Simulation summary

Calculations on perovskite SrTiO3:Ba (2 Ba_Sr per 8 f.u.) (1 SQS cell, stress = 0) with HSE06 on r2SCAN+rVV10 geometries (remark: not checked against measurements) yield an energy relative to 0.75 perovskite SrTiO3 + 0.25 perovskite BaTiO3 of 13.2 meV per formula unit.
With DFT (PBEsol), we obtain for perovskite SrTiO3:Ba (1 Ba_Sr per 4 f.u.) (vanishing stress tensor) (remark: not checked against measurements; a lower form of the perovskite cell exists) an energy relative to 0.75 perovskite SrTiO3 + 0.25 perovskite BaTiO3 of 20.2 meV per formula unit.